{"compound": "CaZrGeO5", "space_group": "P-1", "method": "r2SCAN", "root-mean-square displacement of Ca along one axis at 0 K [Å]": 0.053, "root-mean-square displacement of Zr along one axis at 0 K [Å]": 0.034, "root-mean-square displacement of Ge along one axis at 0 K [Å]": 0.035, "root-mean-square displacement of O along one axis at 0 K [Å]": 0.058}
{"compound": "Ca2Li4MgN6Si2", "space_group": "C2/m", "method": "r2SCAN", "root-mean-square displacement of Li along one axis at 298 K [Å]": 0.105, "root-mean-square displacement of Ca along one axis at 298 K [Å]": 0.070, "root-mean-square displacement of Mg along one axis at 298 K [Å]": 0.118, "root-mean-square displacement of Si along one axis at 298 K [Å]": 0.059, "root-mean-square displacement of N along one axis at 298 K [Å]": 0.071}
{"compound": "zuktamrurite (iron diphosphide)", "method": "r2SCAN", "frequency of the strongest Raman-active phonon [1/cm]": 444, "% of total integrated Raman intensity in the dominant peak": 73, "differential Raman cross section per unit volume of the strongest line [×10⁻⁹ per cm per sr]": 3400, "total Raman scattering efficiency [×10⁻⁹ per cm per sr]": 4600, "average electronic dielectric constant": 18.36}
{"compound": "YCr2Si2", "space_group": "I4/mmm", "method": "r2SCAN", "root-mean-square displacement of Y along one axis at 0 K [Å]": 0.037, "root-mean-square displacement of Cr along one axis at 0 K [Å]": 0.042, "root-mean-square displacement of Si along one axis at 0 K [Å]": 0.048}